Computed values

Formula, Theory, Remark, Electron barrier [eV], Hole barrier [eV]
Na₂O(111) covered by Lu(0001), r2SCAN+rVV10 with HSE06 band edges, this method failed a lab check: a barrier's change between two metals on one substrate, 0.583, 3.01
GaAs(110) covered by NiSi₂(111), r2SCAN+rVV10 with HSE06 band edges, this method failed a lab check: a barrier's change between two metals on one substrate, 0.657, 0.649
film of WSi₂ on SiGe(001), r2SCAN with HSE06 band edges, -, 0.670, 0.365
P-3m1 Ag2F(01-11) on Cmcm YBO3(100), r2SCAN+rVV10 with HSE06 band edges, this method failed a lab check: a barrier's change between two metals on one substrate, 4.02, 3.10